Computed values

At the PET-MAD-S 1.6 (machine-learned potential) level, AuAgPb3 (C2) (-1.5% uniaxial strain along [001]) shows an elastic strain energy of 0.280 meV/atom and a uniaxial normal stress (compression negative) of -0.234 GPa.

According to MACE-MPA-0 (machine-learned potential), MnFe2Pd3Ni6 (Pm) (remark: without LO-TO splitting) has a top zone-centre optical mode of 248 1/cm.